Hg2CdTeSe2 (Cmc21) was studied in HSE06+SOC, where its intrinsic c-axis conductivity normalised by the relaxation time τ at room temperature equals 0.0044 ×10¹⁸ per Ω m s, its intrinsic c-axis conductivity normalised by the relaxation time τ at 600 K equals 0.19 ×10¹⁸ per Ω m s and its intrinsic c-axis conductivity normalised by the relaxation time τ at 900 K equals 0.76 ×10¹⁸ per Ω m s.
Within r2SCAN+SOC, Ca2Ga2Se2S3 (P-3m1) is found to have an electrical conductivity per relaxation time σ/τ of the undoped material at 900 K of 0.0021 ×10¹⁸ per Ω m s.
Sr3Al2P4 (C2/c) was studied in HSE06+SOC, where its electrical conductivity per relaxation time σ/τ of the undoped material at 900 K equals 2.3e-05 ×10¹⁸ per Ω m s.
Within r2SCAN+SOC, Mg6Sn2Si (Immm) (remark: The undoped crystal's own electrons and holes change the coefficient by 10 μV/K or more up to 10¹⁸ per cm³ at 300 K, up to 10¹⁹ at 600 K and up to 10²⁰ at 900 K, and the second set's often at heavier doping and lower temperature too. Those values, of which some even have their sign reversed, hang on the gap, and on giving electrons and holes the same relaxation time. r2SCAN usually makes a gap too narrow. HSE06 gives these bands a gap of 0.26 eV) is found to have an electrical conductivity per relaxation time σ/τ of the undoped material at room temperature of 0.038 ×10¹⁸ per Ω m s, an electrical conductivity per relaxation time σ/τ of the undoped material at 600 K of 1.0 ×10¹⁸ per Ω m s and an electrical conductivity per relaxation time σ/τ of the undoped material at 900 K of 4.4 ×10¹⁸ per Ω m s.